Computed values

ωB97M(2)//PBE0-D3(BJ) predicts that the gas-phase reaction In(OMe) → In + OMe (remark: not checked against measurements; spin-orbit coupling is treated only roughly) has a bond strength as the dissociation enthalpy at T = 298 K of 335.1 kJ/mol.
LAK on r²SCAN geometries gives an In atom (bonded to 5 O at 2.09 to 2.16 Å) in amorphous In-Ga-Zn oxide (In:Ga:Zn = 2:1:2) (defect-free, quenched sample 1) (remark: such values missed their lab check, which had only other elements; a learned potential made the glass; the sign means little, as η is near 1) a ¹¹⁵In quadrupole coupling C_Q (eQV_zz/h) of -158 MHz.
rev-vdW-DF2//r²SCAN+rVV10 predicts that a neutral Pb atom on Si's site in Cl-covered Si(001)-2×1 (2.36 nm² surface cell) (remark: r2SCAN+rVV10 missed its lab check) has an energy of the atom in the outermost layer relative to the ninth layer of -0.12 eV, an E(layer 2) − E(layer 9) of -0.23 eV, a segregation energy from layer 9 to layer 3 (between dimer rows), negative if favorable of -0.25 eV, an energy of the atom in the third layer under a dimer row relative to the ninth layer of -0.01 eV, an energy of the atom in the fourth layer between the dimer rows relative to the ninth layer of -0.23 eV and an energy of the atom in the fourth layer under a dimer row relative to the ninth layer of 0.14 eV.
ωB97X-D3(BJ) predicts that gaseous MoCl4(OMe) (name: tetrachloro(methoxo)molybdenum) has a center-to-ligand d<sub>min</sub>(Mo–Cl) of 2.243 Å, a longest Mo–Cl distance from the central atom to a ligand of 2.314 Å, a distance between Mo and O of 1.763 Å, a narrowest Cl–Mo–Cl angle of 88 degrees, a max. bond angle Cl-Mo-Cl of 173 degrees and a smallest angle between Mo–Cl and Mo–O bonds at the same Mo atom of 91 degrees.